Computed values

| crystal | symmetry | method | remark | result |
|---|---|---|---|---|
| Sr2Al7GaS14 | P1 | r2SCAN+rVV10 | doubtful | directionally averaged hole effective mass (harmonic mean) 1.054 m_e |
| TiSiO4 | I41md | HSE | - | directionally averaged hole effective mass (harmonic mean) 1.549 m_e |
| LiVTe2 | P63/mmc | r²SCAN | - | directionally averaged hole effective mass (harmonic mean) 1.453 m_e |
| BeNa2SnS4 | I-4 | GGA-PBEsol | - | directionally averaged hole effective mass (harmonic mean) 0.628 m_e; isotropic shear modulus μ (Hill approximation) 12.32 GPa; VRH-averaged elastic modulus E 33.15 GPa; C11 78.40 GPa; C12 28.49 GPa |
| Ga4BP5 | I-4m2 | GGA-PBEsol | - | directionally averaged hole effective mass (harmonic mean) 0.228 m_e; isotropic shear modulus μ (Hill approximation) 60.55 GPa; VRH-averaged elastic modulus E 150.1 GPa; C11 181.8 GPa; C12 36.00 GPa |
| CsKHgO2 | I4mm | TASK | doubtful | directionally averaged hole effective mass (harmonic mean) 1.932 m_e |
| Ba2MgF6 | I4/mmm | HLE17 | doubtful | directionally averaged hole effective mass (harmonic mean) 4.609 m_e |
| BaBiBO4 | C2/m | TM | doubtful | directionally averaged hole effective mass (harmonic mean) 2.980 m_e |
| TiSi3C4 | R3m | r²SCAN | - | directionally averaged hole effective mass (harmonic mean) 0.700 m_e |
| ordered In0.8Al0.2P0.2As0.8 | R3m | r2SCAN+rVV10 | - | directionally averaged hole effective mass (harmonic mean) 0.114 m_e |
| NaMg2AlS4 | I-42m | GGA-PBEsol | doubtful | directionally averaged hole effective mass (harmonic mean) 1.745 m_e |
| MgBe3P2N6 | P1 | DFT-LDA | - | directionally averaged hole effective mass (harmonic mean) 2.490 m_e; mixing energy relative to Mg2PN3 and Be2PN3 in the Cmc21 structure 37.28 meV atom⁻¹ |